{"formula": "amorphous In-Ga-Zn oxide (In:Ga:Zn = 4:1:1)", "case": "O atom (bonded to 1 In, 1 Ga and 2 Zn; 3.65 Å from the defect) at an O vacancy (charge +2; the missing O was bonded to 3 In and 1 Zn; nearest metals In at 2.3 Å, In at 2.4 Å, In at 2.4 Å, Zn at 2.7 Å and Ga at 3.6 Å)", "xc": "HSE06 on r2SCAN geometries", "remark": "such values missed their lab check; a learned potential made the glass; includes a lasting rearrangement of the glass", "oxygen-17 quadrupolar coupling C_Q [MHz]": -2.79}